Relaxed structures from a DFT study of Ga on Si's site at the perfect screw dislocation in Si (Fd-3m)

They can include metastable forms and reference structures, such as a clean host or a free molecule. Learned potentials proposed many of the starting structures, and made any amorphous part.

The defect in the dipole's cell (GaSi575, charge -1), relaxed in r2SCAN:
576
Lattice="20.3435 -18.8596 1.9249 19.8426 18.8596 -1.9245 0 0 15.3992" pbc="T T T"
Si 28.891 9.815 -0.958
Si 13.285 8.966 -0.686
Si 26.656 9.074 -0.736
Si 13.281 6.61 -0.623
Si 24.412 13.01 -0.575
Si 17.765 5.876 -0.459
Si 24.433 5.934 -0.542
Si 19.974 9.039 -0.492
Si 15.505 9.773 -0.55
Si 22.195 9.847 -0.536
Si 15.503 12.131 -0.517
Si 22.188 12.205 -0.484
Si 19.984 6.682 -0.449
Si 17.722 12.934 -0.443
Si 17.794 3.521 -0.318
Si 17.701 15.289 -0.312
Si 19.912 16.106 -0.291
Si 13.57 -0.452 0.05
Si 15.734 0.364 -0.027
Si 39.062 0.387 0.009
Si 19.851 18.458 -0.045
Si 5.596 0.442 0.081
Si 28.774 0.523 0.275
Si 24.648 -3.492 0.408
Si 13.505 -2.811 0.36
Si 5.487 2.787 0.359
Si 34.521 3.468 0.388
Si 26.872 -2.684 0.534
Si 32.303 2.645 0.509
Si 11.32 -3.702 0.643
Si 7.718 3.51 0.609
Si 11.307 -6.02 0.718
Si 7.711 5.885 0.705
Si 29.144 -6.67 0.844
Si 30.021 6.681 0.842
Si 29.146 -9.034 0.921
Si 30.028 9.036 0.919
Si 9.056 -6.686 1.042
Si 9.926 9.017 0.974
Si 9.927 6.653 1.052
Si 31.359 -5.899 1.189
Si 27.746 3.706 1.24
Si 27.775 6.017 1.167
Si 12.162 9.762 1.195
Si 25.546 9.849 1.238
Si 31.35 -3.524 1.285
Si 14.411 5.845 1.349
Si 25.545 12.213 1.3
Si 6.763 -2.664 1.378
Si 12.205 2.678 1.352
Si 16.634 6.645 1.441
Si 23.326 6.709 1.403
Si 16.627 9.002 1.392
Si 23.317 9.065 1.372
Si 18.848 9.806 1.433
Si 14.38 12.913 1.396
Si 4.544 -3.487 1.5
Si 33.583 -2.803 1.533
Si 25.576 2.819 1.511
Si 14.427 3.486 1.494
Si 21.107 5.901 1.482
Si 18.838 12.162 1.477
Si 21.056 12.969 1.465
Si 10.285 -0.55 1.603
Si 18.92 2.735 1.64
Si 21.133 3.544 1.615
Si 21.028 15.323 1.605
Si 33.478 -0.458 1.809
Ga 25.475 0.439 1.845
Si 23.297 -0.396 1.926
Si 2.198 0.418 1.907
Si 12.404 0.353 1.884
Si 18.99 0.384 1.906
Si 35.7 0.359 1.909
Si 16.783 -0.43 1.956
Si 6.676 -0.339 2.027
Si 19.157 -16.121 2.18
Si 21.368 -15.304 2.202
Si 21.276 -3.553 2.214
Si 16.834 -2.783 2.188
Si 21.348 -12.949 2.333
Si 19.084 -6.708 2.34
Si 14.622 -3.588 2.291
Si 23.473 -2.723 2.262
Si 35.654 2.703 2.263
Si 4.361 3.577 2.285
Si 16.878 -12.223 2.372
Si 23.566 -12.145 2.409
Si 16.872 -9.866 2.423
Si 23.567 -9.787 2.442
Si 19.093 -9.062 2.382
Si 14.634 -5.942 2.42
Si 21.299 -5.902 2.353
Si 14.656 -13.029 2.462
Si 25.792 -6.622 2.518
Si 10.154 -2.773 2.511
Si 12.417 -9.086 2.621
Si 25.786 -8.978 2.58
Si 12.42 -6.739 2.629
Si 28.037 -3.488 2.586
Si 31.144 3.473 2.553
Si 28.03 -5.856 2.706
Si 8.814 2.868 2.656
Si 31.149 5.841 2.691
Si 28.784 0.545 2.813
Si 8.71 0.562 2.931
Si 28.893 9.829 2.899
Si 7.935 -5.867 3.034
Si 11.06 5.85 3.045
Si 32.508 -6.747 3.112
Si 28.894 2.855 3.073
Si 26.662 9.072 3.144
Si 7.946 -3.498 3.154
Si 30.247 -2.77 3.232
Si 11.062 3.483 3.184
Si 13.285 6.635 3.233
Si 26.66 6.716 3.152
Si 13.278 8.998 3.17
Si 24.433 5.938 3.333
Si 15.505 9.781 3.301
Si 22.192 9.839 3.312
Si 15.497 12.137 3.333
Si 24.409 12.999 3.264
Si 24.465 3.588 3.433
Si 17.759 5.868 3.389
Si 19.979 6.676 3.396
Si 19.971 9.033 3.356
Si 22.186 12.196 3.363
Si 17.716 12.941 3.409
Si 34.712 -3.591 3.45
Si 3.394 -2.717 3.483
Si 15.566 2.698 3.476
Si 17.783 3.511 3.526
Si 17.693 15.298 3.542
Si 36.924 -2.785 3.553
Si 22.257 2.762 3.557
Si 19.904 16.109 3.564
Si 26.771 -0.379 3.729
Si 3.242 -0.377 3.821
Si 36.875 -0.431 3.783
Si 15.605 0.355 3.831
Si 22.274 0.408 3.829
Si 39.082 0.385 3.835
Si 19.832 18.459 3.83
Si 13.38 -0.46 3.931
Si 20.089 -0.399 3.873
Si 5.407 0.437 3.899
Si 32.503 0.352 3.857
Si 22.495 -16.092 4.1
Si 18.029 -15.346 4.138
Si 17.952 -3.57 4.129
Si 20.162 -2.753 4.107
Si 30.382 -0.542 4.13
Si 24.642 -3.483 4.243
Si 13.49 -2.804 4.209
Si 5.473 2.796 4.21
Si 34.516 3.485 4.25
Si 18.006 -12.989 4.276
Si 24.688 -12.929 4.336
Si 20.226 -12.18 4.268
Si 20.221 -9.823 4.309
Si 15.755 -6.728 4.333
Si 22.439 -6.658 4.301
Si 17.972 -5.925 4.259
Si 13.536 -12.246 4.433
Si 15.756 -9.085 4.365
Si 22.443 -9.016 4.353
Si 24.661 -5.845 4.399
Si 26.868 -2.67 4.381
Si 32.295 2.677 4.386
Si 26.911 -12.148 4.508
Si 13.538 -9.892 4.499
Si 26.912 -9.793 4.521
Si 11.259 -3.527 4.458
Si 7.658 3.686 4.495
Si 11.266 -5.901 4.554
Si 7.671 6.005 4.571
Si 29.147 -6.683 4.697
Si 30.016 6.647 4.683
Si 29.141 -9.041 4.769
Si 9.93 9.025 4.825
Si 30.018 9.011 4.762
Si 9.051 -6.668 4.901
Si 9.924 6.667 4.897
Si 31.4 -6.019 5.023
Si 27.801 5.878 5.028
Si 31.412 -3.7 5.096
Si 27.807 3.502 5.121
Si 12.16 9.777 5.072
Si 25.53 9.873 5.087
Si 6.772 -2.696 5.199
Si 12.215 2.648 5.229
Si 14.41 5.832 5.196
Si 16.627 9 5.24
Si 23.31 9.073 5.228
Si 25.53 12.226 5.154
Si 4.551 -3.503 5.337
Si 14.435 3.469 5.348
Si 21.098 5.905 5.332
Si 16.633 6.64 5.291
Si 23.312 6.719 5.258
Si 18.85 9.805 5.281
Si 18.843 12.163 5.322
Si 14.382 12.914 5.255
Si 21.063 12.973 5.312
Si 33.597 -2.812 5.381
Si 25.577 2.776 5.362
Si 8.69 0.532 5.452
Si 18.91 2.736 5.485
Si 21.125 3.549 5.455
Si 21.039 15.33 5.45
Si 33.666 -0.454 5.691
Si 6.572 -0.372 5.732
Si 18.955 0.384 5.738
Si 25.704 0.429 5.651
Si 16.769 -0.435 5.764
Si 23.469 -0.37 5.753
Si 2.196 0.416 5.806
Si 35.83 0.36 5.769
Si 12.3 0.322 5.878
Si 19.165 -16.124 6.024
Si 21.377 -15.314 6.048
Si 16.823 -2.786 6.029
Si 14.614 -3.596 6.136
Si 21.292 -3.528 6.065
Si 23.509 -2.713 6.114
Si 35.674 2.701 6.105
Si 4.358 3.575 6.141
Si 21.354 -12.957 6.181
Si 16.882 -12.213 6.225
Si 19.099 -9.05 6.234
Si 19.094 -6.693 6.193
Si 21.314 -5.884 6.203
Si 14.66 -13.017 6.322
Si 23.573 -12.153 6.259
Si 16.878 -9.855 6.276
Si 23.566 -9.798 6.291
Si 14.63 -5.95 6.261
Si 12.406 -9.092 6.443
Si 25.793 -9.015 6.425
Si 12.407 -6.735 6.431
Si 25.787 -6.653 6.361
Si 28.013 -3.513 6.413
Si 8.822 2.754 6.362
Si 31.12 3.477 6.431
Si 10.163 -2.883 6.504
Si 28.014 -5.874 6.556
Si 31.133 5.846 6.55
Si 30.357 -0.58 6.65
Si 28.889 9.811 6.742
Si 10.266 -0.578 6.781
Si 7.917 -5.863 6.893
Si 30.257 -2.887 6.938
Si 11.044 5.844 6.887
Si 32.503 -6.727 7.01
Si 7.916 -3.498 7.033
Si 11.03 3.477 7.006
Si 26.652 6.721 6.954
Si 13.285 8.965 7.013
Si 26.655 9.07 6.964
Si 28.91 2.751 7.07
Si 13.281 6.61 7.076
Si 15.505 9.772 7.15
Si 24.411 13.01 7.126
Si 17.764 5.876 7.241
Si 24.436 5.922 7.164
Si 19.983 6.682 7.25
Si 19.973 9.04 7.208
Si 22.193 9.85 7.167
Si 15.504 12.13 7.182
Si 22.187 12.207 7.218
Si 34.709 -3.591 7.306
Si 3.414 -2.719 7.324
Si 15.582 2.706 7.335
Si 24.454 3.565 7.285
Si 17.722 12.934 7.257
Si 36.919 -2.783 7.414
Si 22.24 2.764 7.399
Si 17.794 3.522 7.38
Si 17.702 15.289 7.388
Si 19.912 16.107 7.409
Si 32.391 0.319 7.56
Si 22.291 0.41 7.63
Si 3.372 -0.376 7.679
Si 20.082 -0.402 7.686
Si 26.658 -0.37 7.706
Si 36.875 -0.433 7.683
Si 15.728 0.363 7.676
Si 39.063 0.387 7.709
Si 19.853 18.459 7.654
Si 13.566 -0.453 7.752
Si 5.596 0.442 7.78
Si 22.489 -16.09 7.962
Si 18.04 -15.339 7.983
Si 17.944 -3.564 7.975
Si 20.156 -2.753 7.952
Si 28.781 0.528 7.982
Si 18.013 -12.985 8.123
Si 20.231 -12.178 8.113
Si 17.966 -5.92 8.107
Si 24.647 -3.501 8.098
Si 13.502 -2.813 8.06
Si 5.487 2.786 8.059
Si 34.523 3.468 8.087
Si 24.69 -12.929 8.196
Si 20.224 -9.822 8.157
Si 15.751 -9.083 8.215
Si 22.445 -9.017 8.2
Si 15.747 -6.725 8.184
Si 22.439 -6.661 8.151
Si 24.663 -5.86 8.245
Si 26.87 -2.695 8.241
Si 32.304 2.645 8.208
Si 13.522 -12.233 8.286
Si 13.523 -9.868 8.347
Si 11.318 -3.704 8.343
Si 7.718 3.509 8.308
Si 26.906 -12.129 8.407
Si 26.909 -9.779 8.4
Si 11.306 -6.023 8.417
Si 7.712 5.883 8.405
Si 29.146 -6.676 8.546
Si 30.013 6.666 8.543
Si 29.147 -9.038 8.623
Si 30.02 9.025 8.618
Si 9.054 -6.689 8.742
Si 9.928 9.011 8.674
Si 9.928 6.649 8.752
Si 31.36 -5.902 8.889
Si 27.75 3.679 8.941
Si 27.761 6 8.867
Si 12.163 9.76 8.894
Si 25.546 9.848 8.938
Si 31.351 -3.526 8.984
Si 14.41 5.845 9.048
Si 25.544 12.213 9
Si 6.763 -2.664 9.078
Si 12.204 2.678 9.051
Si 16.633 6.645 9.141
Si 23.325 6.705 9.101
Si 16.626 9.002 9.091
Si 23.317 9.064 9.071
Si 18.846 9.807 9.133
Si 14.381 12.913 9.095
Si 4.544 -3.486 9.2
Si 33.583 -2.803 9.233
Si 25.563 2.792 9.223
Si 14.425 3.487 9.194
Si 21.105 5.902 9.182
Si 18.838 12.163 9.176
Si 21.054 12.973 9.165
Si 10.282 -0.55 9.302
Si 18.918 2.735 9.339
Si 21.131 3.544 9.314
Si 21.028 15.326 9.305
Si 33.473 -0.458 9.508
Si 25.501 0.432 9.539
Si 23.334 -0.38 9.619
Si 2.199 0.418 9.606
Si 12.399 0.353 9.584
Si 18.99 0.384 9.606
Si 35.698 0.359 9.608
Si 16.782 -0.431 9.656
Si 6.675 -0.339 9.728
Si 19.158 -16.12 9.879
Si 21.369 -15.304 9.901
Si 21.281 -3.537 9.912
Si 16.832 -2.784 9.888
Si 21.348 -12.949 10.033
Si 19.09 -6.699 10.04
Si 14.62 -3.59 9.991
Si 23.493 -2.722 9.959
Si 35.655 2.703 9.962
Si 4.362 3.576 9.985
Si 16.88 -12.221 10.072
Si 23.567 -12.146 10.109
Si 16.875 -9.862 10.123
Si 23.567 -9.788 10.142
Si 19.097 -9.056 10.082
Si 14.631 -5.945 10.12
Si 21.309 -5.892 10.052
Si 14.657 -13.028 10.161
Si 25.792 -6.626 10.218
Si 10.153 -2.775 10.21
Si 12.412 -9.093 10.321
Si 25.787 -8.981 10.28
Si 12.417 -6.744 10.329
Si 28.038 -3.494 10.289
Si 31.15 3.477 10.254
Si 28.03 -5.863 10.407
Si 8.814 2.868 10.356
Si 31.15 5.843 10.393
Si 28.802 0.556 10.504
Si 8.709 0.562 10.632
Si 28.892 9.826 10.598
Si 7.934 -5.869 10.734
Si 11.06 5.848 10.746
Si 32.509 -6.749 10.812
Si 28.902 2.863 10.783
Si 26.662 9.071 10.842
Si 7.945 -3.499 10.853
Si 30.248 -2.772 10.931
Si 11.062 3.482 10.885
Si 13.285 6.635 10.933
Si 26.661 6.714 10.854
Si 13.278 8.997 10.87
Si 24.438 5.93 11.025
Si 15.505 9.781 11.001
Si 22.191 9.842 11.009
Si 15.497 12.138 11.033
Si 24.408 13 10.963
Si 34.712 -3.591 11.15
Si 17.758 5.869 11.088
Si 19.979 6.676 11.096
Si 19.971 9.033 11.055
Si 22.186 12.199 11.061
Si 17.716 12.942 11.109
Si 3.394 -2.716 11.182
Si 15.565 2.698 11.175
Si 17.782 3.512 11.226
Si 24.459 3.574 11.153
Si 17.693 15.298 11.242
Si 36.925 -2.785 11.252
Si 22.247 2.766 11.263
Si 19.904 16.11 11.264
Si 26.767 -0.338 11.405
Si 3.242 -0.376 11.521
Si 36.877 -0.431 11.481
Si 15.601 0.355 11.528
Si 22.295 0.415 11.538
Si 39.083 0.386 11.533
Si 19.832 18.46 11.529
Si 13.377 -0.46 11.63
Si 20.103 -0.4 11.561
Si 5.407 0.438 11.599
Si 32.498 0.355 11.556
Si 22.495 -16.092 11.8
Si 18.03 -15.345 11.837
Si 17.954 -3.568 11.828
Si 20.165 -2.752 11.808
Si 30.379 -0.549 11.84
Si 24.638 -3.483 11.949
Si 13.489 -2.804 11.908
Si 5.473 2.796 11.91
Si 34.517 3.485 11.949
Si 18.007 -12.988 11.975
Si 24.688 -12.93 12.036
Si 20.227 -12.179 11.967
Si 20.222 -9.821 12.009
Si 15.756 -6.727 12.032
Si 22.441 -6.655 12.002
Si 17.974 -5.923 11.958
Si 13.537 -12.245 12.132
Si 15.757 -9.084 12.064
Si 22.444 -9.015 12.052
Si 24.664 -5.846 12.099
Si 26.859 -2.664 12.068
Si 32.295 2.68 12.089
Si 26.911 -12.149 12.208
Si 13.538 -9.891 12.199
Si 26.912 -9.794 12.222
Si 11.258 -3.528 12.157
Si 7.658 3.686 12.195
Si 11.265 -5.902 12.253
Si 7.671 6.005 12.271
Si 29.15 -6.691 12.394
Si 30.018 6.649 12.385
Si 29.143 -9.047 12.467
Si 9.931 9.025 12.526
Si 30.019 9.013 12.462
Si 9.05 -6.67 12.6
Si 9.924 6.667 12.597
Si 31.401 -6.021 12.722
Si 27.803 5.882 12.732
Si 31.411 -3.702 12.799
Si 27.81 3.507 12.831
Si 12.16 9.778 12.772
Si 25.531 9.874 12.785
Si 6.772 -2.696 12.898
Si 12.215 2.648 12.929
Si 14.411 5.832 12.896
Si 23.314 6.719 12.95
Si 16.627 9 12.939
Si 23.311 9.073 12.919
Si 25.531 12.227 12.853
Si 4.551 -3.502 13.037
Si 14.435 3.469 13.048
Si 21.099 5.905 13.03
Si 16.634 6.64 12.991
Si 18.85 9.805 12.981
Si 18.843 12.163 13.022
Si 14.382 12.914 12.955
Si 21.063 12.973 13.012
Si 33.597 -2.812 13.08
Si 25.578 2.784 13.083
Si 21.039 15.33 13.15
Si 8.69 0.532 13.153
Si 18.909 2.736 13.184
Si 21.123 3.549 13.166
Si 33.667 -0.452 13.388
Si 6.572 -0.371 13.432
Si 18.959 0.383 13.428
Si 25.706 0.437 13.357
Si 16.772 -0.435 13.455
Si 23.471 -0.366 13.469
Si 2.196 0.417 13.505
Si 35.831 0.361 13.465
Si 12.301 0.323 13.577
Si 19.165 -16.124 13.724
Si 21.377 -15.313 13.747
Si 16.824 -2.785 13.727
Si 14.615 -3.595 13.834
Si 21.294 -3.525 13.768
Si 23.51 -2.709 13.822
Si 35.674 2.701 13.804
Si 4.358 3.576 13.841
Si 21.354 -12.957 13.88
Si 16.882 -12.212 13.924
Si 19.1 -9.049 13.934
Si 19.095 -6.692 13.893
Si 21.315 -5.883 13.905
Si 14.661 -13.016 14.022
Si 23.573 -12.152 13.958
Si 16.878 -9.855 13.975
Si 23.567 -9.796 13.991
Si 14.631 -5.949 13.96
Si 12.406 -9.091 14.143
Si 25.793 -9.012 14.124
Si 12.408 -6.734 14.13
Si 25.788 -6.649 14.063
Si 28.008 -3.51 14.112
Si 8.822 2.755 14.062
Si 31.118 3.479 14.133
Si 28.017 -5.873 14.245
Si 10.164 -2.883 14.204
Si 31.135 5.849 14.251
Si 30.366 -0.574 14.361
Si 10.267 -0.577 14.481
Si 7.918 -5.862 14.592
Si 30.255 -2.882 14.636
Si 11.043 5.846 14.588
Si 32.503 -6.727 14.71
Si 7.916 -3.497 14.732
Si 11.031 3.478 14.706
Si 26.653 6.727 14.657
Si 28.91 2.754 14.78
Si 34.708 -3.591 15.006
Si 3.414 -2.719 15.024
Si 15.583 2.706 15.034
Si 24.455 3.588 15
Si 36.919 -2.783 15.113
Si 22.247 2.762 15.104
Si 32.401 0.32 15.26
Si 22.278 0.405 15.344
Si 3.372 -0.375 15.379
Si 20.074 -0.401 15.377
Si 26.667 -0.373 15.386
Si 36.874 -0.433 15.381
Si 22.489 -16.09 15.661
Si 18.04 -15.339 15.682
Si 17.945 -3.564 15.674
Si 20.155 -2.752 15.655
Si 18.013 -12.985 15.823
Si 20.231 -12.178 15.812
Si 17.965 -5.921 15.807
Si 24.69 -12.928 15.896
Si 20.224 -9.823 15.857
Si 15.751 -9.082 15.914
Si 22.445 -9.016 15.9
Si 15.747 -6.725 15.883
Si 22.44 -6.66 15.853
Si 24.662 -5.852 15.946
Si 13.524 -12.231 15.985
Si 13.524 -9.866 16.047
Si 26.906 -12.127 16.106
Si 26.909 -9.776 16.099
